First-principles data

Task: estimate the DFT-r2SCAN result for intermetallic MoRhPt$_6$ (C2/m).
Answer: formation energy -0.20 eV per atom

Task: estimate the DFT-r2SCAN result for Zr2Pt (Pnma).
Answer: interband ε2 (3 eV) 15 and interband ε2 (5 eV) 13